Simulation summary

gaseous Ru(allyl)2(CO)2, name: bis(allyl)dicarbonylruthenium by ωB97M-V//ωB97X-D3(BJ) => carbon 2p content of the orbital containing the added electron in the rearranged negative ion 38 %, ruthenium 4d content of the orbital containing the added electron in the rearranged negative ion 36 %, carbon 2s content of the orbital containing the added electron in the rearranged negative ion 12 %, oxygen 2p content of the orbital containing the added electron in the rearranged negative ion 5 %, contribution from outside the free atoms' occupied shells to the added electron's orbital in the rearranged anion 8 %, RMS radius of the excess-electron orbital in the rearranged anion 2.1 angstrom
gaseous PdCp, name: (cyclopentadienyl)palladium by ωB97M-V//ωB97X-D3(BJ) => carbon 2p content of the orbital containing the added electron in the rearranged negative ion 46 %, palladium 4d content of the orbital containing the added electron in the rearranged negative ion 43 %, palladium 5s content of the orbital containing the added electron in the rearranged negative ion 7 %, contribution from outside the free atoms' occupied shells to the added electron's orbital in the rearranged anion 4 %, RMS radius of the excess-electron orbital in the rearranged anion 2.0 angstrom
gaseous Cu(allyl)2, name: bis(allyl)copper by ωB97M-V//ωB97X-D3(BJ) => carbon 2p content of the orbital containing the added electron in the rearranged negative ion 59 %, copper 3d content of the orbital containing the added electron in the rearranged negative ion 24 %, copper 4s content of the orbital containing the added electron in the rearranged negative ion 14 %, RMS radius of the excess-electron orbital in the rearranged anion 2.0 angstrom